Simulation summary

Q: What does transition-state theory on rev-vdW-DF2//r2SCAN+rVV10 (no better than guessing on published processes) give for the initial uptake of bis(ethylbenzene)molybdenum with no inhibitor on Cl-terminated Si(100)-(2×1) (one Cl per dimer atom) vs. a-SiO2 (4.1 OH/nm²) (precursor at 10 Pa) (remark: this method missed its lab check on sticking probabilities; first steps on ideal surfaces, not a film's selectivity; one patch of a glass that a learned potential made; the limits are for a further step that takes 1 s or no time; the slab has a lower form; this approach missed its lab check on selectivity; uptake on Cl-terminated Si is rough; uptake on SiO2 is rough)?
A: The lower limit of the log10 uptake rate ratio (Cl-terminated Si/SiO2) at 150 °C is -16.2, the lower limit of the log10 uptake rate ratio (Cl-terminated Si/SiO2) at 250 °C is -13.4, the lower limit of the log10 uptake rate ratio (Cl-terminated Si/SiO2) at 350 °C is -11.5, the upper bound on log10 of the ratio of the uptake rate on Cl-terminated Si to that on SiO2 at 150 °C is -13.9, the upper bound on log10 of the ratio of the uptake rate on Cl-terminated Si to that on SiO2 at 250 °C is -8.9 and the upper bound on log10 of the ratio of the uptake rate on Cl-terminated Si to that on SiO2 at 350 °C is -5.4.